Task: estimate the r2SCAN with an RPA correction result for the (111) coherent twin boundary in aluminum antimonide (F-43m) (rotation twin) (remark: not checked against measurements).
Answer: fault energy per unit area 12.8 mJ/m²